Computed values

compound  space group  case  functional  remark  result
AsOF  P2₁  P1 before optimization  RPA@r2SCAN  doubtful: it includes the strain energy of another functional's geometry  E_form -1.72 eV per atom
Ag₃InAl₂Se₆  I4̄  4 GPa  HSE06  -  calculated bandgap energy 1.95 eV